Compound & Symmetry & Case & Functional & Density of states within about 0.2 eV of the Fermi level [states/eV per atom] \\
\hline
Cu5Al & P-62m & (10-10) surface, 15.3 Å film & r2SCAN+D4 & 0.332 \\